{"formula": "CsCuS4", "sg": "P212121", "xc": "HSEsol", "computed energy gap [eV]": 2.92}